{"formula": "amorphous Ga-Zn mixed oxide with a molar Ga-to-Zn ratio of 2:1", "case": "O vacancy holding one H (charge 0; as H on metal; the missing O was bonded to 2 Ga and 1 Zn; nearest metals Ga at 1.6 Å, Zn at 1.8 Å, Ga at 3.0 Å, Zn at 3.3 Å and Ga at 3.4 Å)", "xc": "LAK on r2SCAN geometries", "remark": "not checked against measurements; a learned potential made the glass; this form is never the stable one in HSE06", "second-moment width √M2 of the full In, Ga and H ESR hyperfine envelope [mT]": 66.2, "rms width of the whole ESR spectrum from In, Ga and H hyperfine coupling with the dominant nucleus omitted [mT]": 31.6, "spin delocalization (participation ratio, fraction of the ~170-atom cell)": 0.045}
{"formula": "amorphous In-Zn mixed oxide with a molar In-to-Zn ratio of 2:1", "case": "O vacancy with one H 3.6 Å away (charge 0; as H on metal; the missing O was bonded to 3 In; the metals nearest to the vacant site are In at 2.0 Å, In at 2.0 Å, In at 2.7 Å, In at 3.4 Å and In at 3.5 Å)", "xc": "r2SCAN", "remark": "not checked against measurements; a learned potential made the glass; it may ionize in a larger cell; this form is never the stable one in HSE06", "second-moment width √M2 of the full In, Ga and H ESR hyperfine envelope [mT]": 260.8, "rms width of the whole ESR spectrum from In, Ga and H hyperfine coupling with the dominant nucleus omitted [mT]": 73.7, "spin delocalization (participation ratio, fraction of the ~170-atom cell)": 0.055}
{"formula": "amorphous In-Ga-Zn oxide (In:Ga:Zn = 3:1:1)", "case": "O vacancy with one H 2.2 Å away (charge 0; as H on metal; the missing O was bonded to 2 In and 1 Ga; the metals nearest to the vacant site are In at 1.7 Å, Ga at 1.9 Å, In at 2.9 Å, Zn at 3.2 Å and In at 3.4 Å)", "xc": "r2SCAN", "remark": "not checked against measurements; a learned potential made the glass; it may ionize in a larger cell; this form is never the stable one in HSE06", "second-moment width √M2 of the full In, Ga and H ESR hyperfine envelope [mT]": 123.6, "rms width of the whole ESR spectrum from In, Ga and H hyperfine coupling with the dominant nucleus omitted [mT]": 52.3, "spin delocalization (participation ratio, fraction of the ~170-atom cell)": 0.061}
{"formula": "amorphous Ga-Zn mixed oxide with a molar Ga-to-Zn ratio of 5:1", "case": "interstitial H (charge 0; as unbonded H; nearest metals Zn at 2.4 Å, Ga at 2.6 Å, Ga at 2.7 Å, Ga at 2.7 Å and Ga at 2.8 Å)", "xc": "HSE06 on r2SCAN geometries", "remark": "not checked against measurements; a learned potential made the glass; this form is never the stable one in HSE06", "second-moment width √M2 of the full In, Ga and H ESR hyperfine envelope [mT]": 22.7, "rms width of the whole ESR spectrum from In, Ga and H hyperfine coupling with the dominant nucleus omitted [mT]": 2.6, "spin delocalization (participation ratio, fraction of the ~170-atom cell)": 0.016}
{"formula": "amorphous In-Ga mixed oxide with a molar In-to-Ga ratio of 1:2", "case": "O vacancy with one H 3.7 Å away (charge 0; as H on metal; the missing O was bonded to 3 Ga; the metals nearest to the vacant site are Ga at 1.7 Å, In at 2.2 Å, In at 2.3 Å, In at 3.0 Å and Ga at 3.4 Å)", "xc": "LAK on r2SCAN geometries", "remark": "not checked against measurements; a learned potential made the glass; this form is never the stable one in HSE06", "second-moment width √M2 of the full In, Ga and H ESR hyperfine envelope [mT]": 88.9, "rms width of the whole ESR spectrum from In, Ga and H hyperfine coupling with the dominant nucleus omitted [mT]": 34.1, "spin delocalization (participation ratio, fraction of the ~180-atom cell)": 0.041}
{"formula": "amorphous Ga-Zn mixed oxide with a molar Ga-to-Zn ratio of 1:5", "case": "O vacancy holding one H (charge 0; as H on metal; the missing O was bonded to 5 Zn; nearest metals Zn at 2.0 Å, Zn at 2.2 Å, Zn at 2.2 Å, Zn at 2.4 Å and Zn at 2.5 Å)", "xc": "LAK on r2SCAN geometries", "remark": "not checked against measurements; a learned potential made the glass; it may ionize in a larger cell; this form is never the stable one in HSE06", "second-moment width √M2 of the full In, Ga and H ESR hyperfine envelope [mT]": 2.4, "rms width of the whole ESR spectrum from In, Ga and H hyperfine coupling with the dominant nucleus omitted [mT]": 1.9, "spin delocalization (participation ratio, fraction of the ~150-atom cell)": 0.065}
{"formula": "amorphous indium gallium zinc oxide with an atomic ratio of In:Ga:Zn = 1:3:6", "case": "O vacancy with one H 2.3 Å away (charge 0; as H on metal; the missing O was bonded to 1 Ga and 2 Zn; the metals nearest to the vacant site are Ga at 1.7 Å, Zn at 1.8 Å, Zn at 2.2 Å, Zn at 2.6 Å and Ga at 3.2 Å)", "xc": "LAK on r2SCAN geometries", "remark": "not checked against measurements; a learned potential made the glass; this form is never the stable one in HSE06", "second-moment width √M2 of the full In, Ga and H ESR hyperfine envelope [mT]": 96.3, "rms width of the whole ESR spectrum from In, Ga and H hyperfine coupling with the dominant nucleus omitted [mT]": 10.2, "spin delocalization (participation ratio, fraction of the ~150-atom cell)": 0.042}
{"formula": "amorphous indium gallium zinc oxide with an atomic ratio of In:Ga:Zn = 4:2:3", "case": "O vacancy with one H 2.8 Å away (charge 0; as H on metal; the missing O was bonded to 2 In and 1 Ga; the metals nearest to the vacant site are Ga at 1.8 Å, Ga at 2.3 Å, In at 2.4 Å, Zn at 2.5 Å and In at 2.9 Å)", "xc": "r2SCAN", "remark": "not checked against measurements; a learned potential made the glass; it may ionize in a larger cell; this form is never the stable one in HSE06", "second-moment width √M2 of the full In, Ga and H ESR hyperfine envelope [mT]": 100.3, "rms width of the whole ESR spectrum from In, Ga and H hyperfine coupling with the dominant nucleus omitted [mT]": 19.1, "spin delocalization (participation ratio, fraction of the ~170-atom cell)": 0.031}